DFT results

Task: estimate the RPBE result for C_i at the tetragonal WSi2(110)/Ta-terminated WC-type TaN(0001) coincidence-lattice interface (one solute atom per 0.71 nm², matched at 4:9 surface cells, rotated by 0.2°, TaN strained by 3.1% and 2.3%) (remark: the same calculation in r2SCAN missed its lab check; an idealized interface, with no sites tried inside the TaN; the conductor would break within itself first).
Answer: Rice-Wang change in work of separation per solute atom, solute on the TaN fracture surface (negative if embrittling) -1.01 eV

Q: What does rev-vdW-DF2 give for the reaction CH3CH2CHCH2* → CH3CHCHCH2* + H* on Rh(111) (remark: not checked against measurements)?
A: The reaction energy E_rxn, non-interacting separate adsorbates is -0.49 eV.

Task: estimate the DFT-r2SCAN result for Sc-doped monoclinic HfO2 (P21/c) with Sc on 6.25% of cation sites and charge-compensating vacancies on 1.56% of O sites (clamped to the polar phase's (111) plane at -1% biaxial strain, in its own lowest orientation, one quasi-random Hf30Sc2O63 cell) (remark: not checked against measurements; the monoclinic phase is strongly distorted).
Answer: calculated band gap (counting any defect levels) 4.26 eV

Q: What does rev-vdW-DF2 give for Si2H6(ads) on Ir(111) with an initial acetylacetonate coverage of 3.1 per nm² (1.61 nm² cell, acac: acetylacetonate) (remark: it may split as it lands; the layer has a lower arrangement that the search missed; the search may have missed a lower arrangement of the layer)?
A: The net adsorbate charge (Bader partitioning of the electron density) is 0.01 e, the adsorbate-induced work function change is 0.12 eV and the harmonic ν_max of the adsorbate is 2180 1/cm.

Task: estimate the optB88-vdW//rev-vdW-DF2 result for Hhfac adsorbed on Al-terminated θ-CuAl2(001) (Hhfac: hexafluoroacetylacetone (enol)) (remark: the same calculation in rev-vdW-DF2 missed its lab check).
Answer: adsorption energy, with more negative values meaning stronger binding -3.28 eV and formation energy (gas-phase reference states: H2O, CH4, HF, H2) 6.26 eV

Task: estimate the DFT-HSE06 result for a Ge dangling bond (backed by three Ge) with added H near the interface of Al2O3 on Ge(001) (0.5 Å into the Ge from interface 2, the lower (001) face of Ge against Al2O3) (remark: one site in one model; a lower structure may be missing; not checked against measurements).
Answer: passivation energy E_pass vs. molecular H2 (E_F = E_v + E_g/2 of Ge, exothermic if negative) -0.45 eV

Q: What does DFT-r2SCAN give for monoclinic Ga2O3 (β phase, C2/m) with a substitutional H density of 9.5×10²⁰/cm³ (1.67% of the O lattice sites) (periodic array of neutral dopants, site beside 3 Ga (1 of them tetrahedral), at the undoped r2SCAN lattice, site symmetry m, no spin-orbit coupling) (remark: the same calculation in HSE06 missed its lab check; another form is close in energy, and other methods may prefer it)?
A: The m_opt,a of the pristine host under rigid-band electron doping to the same carrier concentration is 0.436 m₀, the b-axis optical effective mass of the pure host with the Fermi level rigidly shifted to give the same electron density is 0.424 m₀ and the m_opt along c* of the pristine host under rigid-band electron doping to the same carrier concentration is 0.417 m₀.

Q: What does ωB97X-D3(BJ) give for gaseous SnCl2(PMe3) (name: dichloro(trimethylphosphine)tin)?
A: The Hirshfeld atomic charge of Sn is 0.24 e, the partial charge per Cl atom (Hirshfeld) is -0.30 e and the Hirshfeld charge on the trimethylphosphine ligand is 0.35 e.

Q: What does scalar-relativistic r2SCAN give for an isolated system of one neutral zirconium atom and one neutral ruthenium atom (lowest electronic state found, spin-unrestricted)?
A: The 2M_S at R = 0.9 Å is 0.00, the 2M_S at R = 1 Å is 0.00, the 2M_S at R = 1.1 Å is 0.00, the 2M_S at R = 1.2 Å is 0.00, the 2M_S at R = 1.8 Å is 0.00 and the 2M_S at R = 2 Å is 0.00.

Q: What does HSE06 (relaxed in HSE06) give for interstitial hydrogen in amorphous InGaZnO4 (mean over sites) (remark: a learned potential made the glass; not checked against measurements; in r2SCAN it would probably ionise first at some sites)?
A: The minimum single-hop migration barrier of H among metal sites, q = -1 is 0.80 eV.

Q: What does HISS give for nitrogen incorporated in place of oxygen in an amorphous oxide of In, Ga and Zn in the atomic ratio 5:1:3 (at an O site originally bonded to Zn at 1.99 Å, In at 2.05 Å, In at 2.09 Å) (remark: a learned potential made the glass; not checked against measurements, and a related check on crystals missed; one site in one model)?
A: The O vacancy filling energy relative to ½N2 (q = 0 empty, q = -1 filled, E_F at the CBM, negative if exothermic) is 1.32 eV and the O vacancy filling energy relative to ½N2 (q = +2 empty, q = -1 filled, E_F at the CBM, negative if exothermic) is 0.48 eV.

Task: estimate the DFT-r2SCAN result for interstitial O in amorphous In-Ga-O with an In/Ga atomic ratio of 3/1 (at a site where it rests at charge 0 as a peroxide ion, with O bonded to In at 2.18 Å, In at 2.20 Å, In at 2.37 Å, and O bonded to Ga at 2.14 Å, In at 2.19 Å) (remark: a learned potential made the glass; not checked against measurements, and a related check on crystals missed; the RPA puts such levels lower in energy; one site in one model).
Answer: (0/2−) defect level below the bottom of the conduction band 0.38 eV

Q: What does scalar-relativistic PBE0 give for an isolated pair of neutral Cl and K atoms (lowest electronic state found, relative to the separate atoms) (remark: not checked against measurements)?
A: The pair potential V(r) at r = 0.15 Å is 11259.0 eV, the pair potential V(r) at r = 0.2 Å is 6465.0 eV, the pair potential V(r) at r = 0.25 Å is 4122.2 eV, the pair potential V(r) at r = 0.3 Å is 2840.3 eV, the pair potential V(r) at r = 0.35 Å is 1959.1 eV and the pair potential V(r) at r = 0.4 Å is 1389.5 eV.

Task: estimate the ωB97M-V/SMD//B3LYP-D4 result for Si-H bond oxidation by ClO⁻ in water (Si cluster model Si(SiH3)3-H) (3 further explicit waters, etchant at 1 mol/L, multistep oxidation) (remark: this method missed its lab check).
Answer: reactant complex (RC) electronic energy relative to infinitely separated reactants -32.8 kJ/mol, E_el(TS1, Si-O formation) − E_el(separated reactants) -7.4 kJ/mol, ΔE_el(separated reactants → intermediate adduct) -12.5 kJ/mol, electronic energy of the second transition state relative to the separated reactants (H-O forms, Si-H breaks and O-Cl breaks) 40.7 kJ/mol and E_el(product complex) − E_el(separated reactants) -427.1 kJ/mol

Task: estimate the HSE06-D3(BJ)//r2SCAN+rVV10 result for the reaction N-H* + hexyne → N-(hexyne·H)* (hexyne = 3-hexyne) on amorphous Si3N4 with surface densities of 4.3 NH2 and 4.3 NH per nm² (1.16 nm² cell) (remark: not checked against measurements; its edge-sharing tetrahedra may be unusually reactive; one patch of a glass that a learned potential made; the slab has a lower form).
Answer: E(adsorbed products) − E(separated reactants) -1.65 eV

Task: estimate the r2SCAN with HSE06 band edges result for Co_Mg in MgAl2O4 spinel (in the growth that favours it most, with chemical potentials relative to the elements of 0 eV for Co and -3.64 eV for Mg) (remark: a lower state may be missing; an unsure finite-size correction; not checked against measurements).
Answer: defect formation energy of the +3 charge state for E_F at the valence band edge -2.65 eV